According to r²SCAN+rVV10, a short-circuited metal-ferroelectric-metal capacitor of P4mm PbTiO$_{3}$(001) with SrO-terminated SrVO$_{3}$(001) as the metal (17 cation planes thick, ending in TiO2, cubic perovskite SrVO3 strained to fit the film, abrupt single-domain model, planes counted from the interface that the polarization points away from) (remark: not checked against measurements) has an out-of-plane polar displacement of cations relative to anions in cation layer 1 of 0.28 Å, an out-of-plane polar displacement of cations relative to anions in cation layer 2 of 0.29 Å, an out-of-plane polar displacement of cations relative to anions in cation layer 3 of 0.24 Å, an out-of-plane polar displacement of cations relative to anions in cation layer 4 of 0.30 Å, an out-of-plane polar displacement of cations relative to anions in cation layer 5 of 0.24 Å and an out-of-plane polar displacement of cations relative to anions in cation layer 6 of 0.30 Å.
At the r²SCAN+rVV10 level, a short-circuited HfN(111)/AlN(0001)/HfN(111) capacitor with a wurtzite film and Hf-terminated electrodes (8 cation layers, rock-salt HfN strained to match the film, abrupt interfaces, single domain, layers numbered along the polarization direction) (remark: not checked against measurements) shows an out-of-plane polar displacement of cations relative to anions in cation layer 1 of 0.64 Å, an out-of-plane polar displacement of cations relative to anions in cation layer 2 of 0.61 Å, an out-of-plane polar displacement of cations relative to anions in cation layer 3 of 0.61 Å, an out-of-plane polar displacement of cations relative to anions in cation layer 4 of 0.61 Å, an out-of-plane polar displacement of cations relative to anions in cation layer 5 of 0.61 Å and an out-of-plane polar displacement of cations relative to anions in cation layer 6 of 0.61 Å.
At the r²SCAN+rVV10 level, a short-circuited Ru(0001)/Hf$_{0.5}$Zr$_{0.5}$O$_{2}$(111)/Ru(0001) capacitor with a polar Pca2_1 film (6 cation planes thick, ordered alloy, hcp Ru strained to fit the film, abrupt single-domain model, polarization counted from cubic fluorite, polarized from bottom to top, with one O vacancy just above cation plane 1 from the bottom (by its place in the cubic fluorite), on a site that is threefold in the bulk, one per 45 Å², neutral cell, planes counted from the interface that the polarization points away from) (remark: not checked against measurements) shows an out-of-plane polar displacement of cations relative to anions in cation layer 1 of 0.00 Å, an out-of-plane polar displacement of cations relative to anions in cation layer 2 of 0.20 Å, an out-of-plane polar displacement of cations relative to anions in cation layer 3 of 0.19 Å, an out-of-plane polar displacement of cations relative to anions in cation layer 4 of 0.19 Å, an out-of-plane polar displacement of cations relative to anions in cation layer 5 of 0.19 Å and an out-of-plane polar displacement of cations relative to anions in cation layer 6 of 0.24 Å.
According to r²SCAN+rVV10, a w-Al$_{0.67}$Sc$_{0.33}$N(0001) capacitor (Al(111) electrodes, shorted, V = 0) (8 cation planes thick, ordered alloy with zigzag chains of the rarer cation, fcc Al strained to fit the film, abrupt single-domain model, with 1/3 H added for each outermost cation at its top interface, polarized away from the top interface, planes counted from the interface that the polarization points away from) (remark: not checked against measurements; an electrode reconstructed) has an out-of-plane polar displacement of cations relative to anions in cation layer 1 of 0.48 Å, an out-of-plane polar displacement of cations relative to anions in cation layer 2 of 0.51 Å, an out-of-plane polar displacement of cations relative to anions in cation layer 3 of 0.52 Å, an out-of-plane polar displacement of cations relative to anions in cation layer 4 of 0.51 Å, an out-of-plane polar displacement of cations relative to anions in cation layer 5 of 0.51 Å and an out-of-plane polar displacement of cations relative to anions in cation layer 6 of 0.51 Å.
According to r²SCAN+rVV10, a short-circuited metal-ferroelectric-metal capacitor of P4mm KNbO$_{3}$(001) with SrO-terminated SrMoO$_{3}$(001) as the metal (17 cation planes thick, ending in NbO2, cubic perovskite SrMoO3 strained to fit the film, abrupt single-domain model, planes counted from the interface that the polarization points away from) (remark: not checked against measurements) has an out-of-plane polar displacement of cations relative to anions in cation layer 1 of 0.20 Å, an out-of-plane polar displacement of cations relative to anions in cation layer 2 of 0.12 Å, an out-of-plane polar displacement of cations relative to anions in cation layer 3 of 0.15 Å, an out-of-plane polar displacement of cations relative to anions in cation layer 4 of 0.09 Å, an out-of-plane polar displacement of cations relative to anions in cation layer 5 of 0.13 Å and an out-of-plane polar displacement of cations relative to anions in cation layer 6 of 0.08 Å.
At the r²SCAN+rVV10 level, a w-Al$_{0.75}$Sc$_{0.25}$N(0001) capacitor (Ni(111) electrodes, shorted, V = 0) (thickness 8 cation layers, zigzag-chain ordering of the minority cation, fcc-Ni strained to the film's in-plane lattice, single domain, abrupt interfaces, P pointing from the first layer to the last) (remark: not checked against measurements) shows an out-of-plane polar displacement of cations relative to anions in cation layer 1 of 0.55 Å, an out-of-plane polar displacement of cations relative to anions in cation layer 2 of 0.55 Å, an out-of-plane polar displacement of cations relative to anions in cation layer 3 of 0.55 Å, an out-of-plane polar displacement of cations relative to anions in cation layer 4 of 0.56 Å, an out-of-plane polar displacement of cations relative to anions in cation layer 5 of 0.55 Å and an out-of-plane polar displacement of cations relative to anions in cation layer 6 of 0.56 Å.
According to r²SCAN+rVV10, a short-circuited Pt(001)/BaTiO$_{3}$(001)/Pt(001) capacitor with a tetragonal P4mm film (17 cation planes thick, ending in TiO2, at -1% biaxial strain, fcc Pt strained to fit the film, abrupt single-domain model, planes counted from the interface that the polarization points away from) (remark: not checked against measurements) has an out-of-plane polar displacement of cations relative to anions in cation layer 1 of 0.05 Å, an out-of-plane polar displacement of cations relative to anions in cation layer 2 of 0.13 Å, an out-of-plane polar displacement of cations relative to anions in cation layer 3 of 0.13 Å, an out-of-plane polar displacement of cations relative to anions in cation layer 4 of 0.12 Å, an out-of-plane polar displacement of cations relative to anions in cation layer 5 of 0.14 Å and an out-of-plane polar displacement of cations relative to anions in cation layer 6 of 0.12 Å.
According to r²SCAN+rVV10, a short-circuited Rh(111)/Hf$_{0.5}$Zr$_{0.5}$O$_{2}$(111)/Rh(111) capacitor with the film in the ferroelectric Pca2_1 phase (6 cation planes thick, ordered alloy, fcc Rh strained to fit the film, abrupt single-domain model, polarization counted from cubic fluorite, polarized from bottom to top, with one O vacancy just above cation plane 1 from the bottom (by its place in the cubic fluorite), on a site that is fourfold in the bulk, one per 45 Å², neutral cell, planes counted from the interface that the polarization points away from) (remark: not checked against measurements) has an out-of-plane polar displacement of cations relative to anions in cation layer 1 of -0.16 Å, an out-of-plane polar displacement of cations relative to anions in cation layer 2 of 0.19 Å, an out-of-plane polar displacement of cations relative to anions in cation layer 3 of 0.18 Å, an out-of-plane polar displacement of cations relative to anions in cation layer 4 of 0.19 Å, an out-of-plane polar displacement of cations relative to anions in cation layer 5 of 0.18 Å and an out-of-plane polar displacement of cations relative to anions in cation layer 6 of 0.24 Å.